First-principles data

SnSSe, neutral Se_S defect (site 2 of 3) in a sheet, 27 atoms/cell; hybrid DFT (HSE06) (remark: doubtful); ionization energy 6.58 eV